First-principles data

formula  symmetry  functional  remark  E_f [eV/atom]
LaNiGa3  I4mm  SCAN  doubtful: it includes the strain energy of another functional's geometry  -0.7
Ti2WB6  R-3m  rSCAN  -  -0.8
tetragonal intermetallic SrHg2Sn2  I4/mmm  OFR2  -  -0.3
BaSrZnF6  Imm2  DFT-r2SCAN  -  -3.5